B substituting for Si adjacent to C substituting for Si in alpha-quartz silicon(IV) oxide (charge 0, spin 1/2, about C1 symmetry) was studied in HSE06, where its total boron spin population equals 0.00 electrons, its total carbon spin population equals 0.00 electrons, its total oxygen spin population equals 1.00 electrons and its total silicon spin population equals 0.00 electrons.
Within r2SCAN on HSE06 geometries, substitutional B adjacent to a Si self-interstitial in elemental silicon (Si) (charge 0, spin 1/2, about Cs symmetry) (remark: this charge is never the stable one) is found to have a total boron spin population of 0.36 electrons and a total silicon spin population of 0.64 electrons.
Within r2SCAN on HSE06 geometries, B substituting for C adjacent to interstitial F in 4H-carborundum (4H polytype, charge +1, spin 1/2, on the quasi-cubic site of C, about Cs symmetry) is found to have a total boron spin population of 0.36 electrons, a total carbon spin population of 0.38 electrons, a total fluorine spin population of 0.05 electrons and a total silicon spin population of 0.22 electrons.
Within HSE06, B substituting for Si in hafnon (hafnium(IV) silicate) (charge +1, spin 1, about C2v symmetry) (remark: a lower, rearranged state exists) is found to have a total boron spin population of -0.03 electrons, a total hafnium spin population of -0.03 electrons, a total oxygen spin population of 2.06 electrons and a total silicon spin population of 0.00 electrons.